DFT results

Task: estimate the r2SCAN shifted to the HSE06 gap result for Na4OsN3 (Cc).
Answer: n_b(589 nm) 1.85, 589 nm refractive index for polarization 9° off the c-axis 2.00 and 589 nm index of refraction with vibration direction approximately normal to (100) 2.22

Q: What does r2SCAN give for Sc2ZrIr3 (P4/mmm)?
A: The interband ε_2 at 3 eV is 11 and the interband ε_2 at 5 eV is 16.

Task: estimate the r2SCAN result for ScCoRuSi (F-43m).
Answer: interband ε_2 at 3 eV 19 and interband ε_2 at 5 eV 17

Task: estimate the r2SCAN+U result for LiCuPtO4 (Imma).
Answer: shortest Cu–O bond length 1.92 angstrom, shortest Li–O bond length 1.96 angstrom and shortest Pt–O bond length 1.99 angstrom

Task: estimate the r2SCAN result for Sr3Ir4Zn4 (I-43m).
Answer: 11 component of the elastic stiffness tensor in Voigt notation 147 GPa, 12 component of the elastic stiffness tensor in Voigt notation 66.3 GPa and 44 component of the elastic stiffness tensor in Voigt notation 49.9 GPa

Q: What does HSE06 give for GeOSe (C2)?
A: The calculated smallest valence-to-conduction band separation at the same k-point is 2.97 eV and the calculated band-gap energy (incl. SOC) is 2.61 eV.

Q: What does r2SCAN+rVV10 give for Sc4MgSb5 (Immm)?
A: The interband ε_2 averaged over 800–2500 nm is 16.

Q: What does r2SCAN give for CaNbVO6 (P-31c)?
A: The m_e* is 6.60 m₀.